Task: estimate the r2SCAN meta-GGA result for AgMo₄ in I4/m, tetragonal.
Answer: cell volume per atom 16.0 Å3/atom

Q: What does DFT (PBEsol) give for ordered Mg₀.₂₅Cd₀.₇₅Se₀.₂₅Te₀.₇₅ in R3m, rhombohedral?
A: The electron band mass is 0.08 m0.

Q: What does rev-vdW-DF2 give for BiSF in P6₃mc, hexagonal?
A: The cell volume per atom is 21.7 Å3/atom.

Task: estimate the HSE06 hybrid DFT result for V4CrMn in P4/mmm (+2.4% biaxial strain in the (100) plane).
Answer: calculated VBM–CBM gap 0.00 eV

Q: What does HSE06+BSE give for C₄H₁₁NO₂Te in Pmn2₁, orthorhombic?
A: The EB of the lowest-lying direct exciton is 1.334 eV, the energy of the first bright exciton is 3.127 eV and the RI at 589 nm (incl. excitons) is 1.861.

Q: What does r²SCAN+rVV10 give for Co6NiTa2V2 in P3m1 (-4.5% biaxial strain in the (0001) plane, other dimensions held)?
A: The near-Fermi-level density of states (DOS, window half-width ≈ 0.4 eV) is 0.704 states/eV per atom, the total energy per atom referenced to zero strain is 105.3 meV per atom and the average in-plane stress (σxx + σyy)/2 (tensile > 0) is -34.27 GPa.

Q: What does r²SCAN+rVV10 give for ZnAl₅Ag₉ in R3, rhombohedral?
A: The calculated VBM–CBM gap is 0.00 eV.

Task: estimate the DFT (PBEsol) result for Fe₃DyB₂ in P6/mmm, hexagonal.
Answer: near-Fermi-level density of states (DOS, window half-width ≈ 0.2 eV) 1.453 states/eV per atom, spin polarization P close to the Fermi level -61.66 % and largest atomic spin magnetic moment 4.787 Bohr magnetons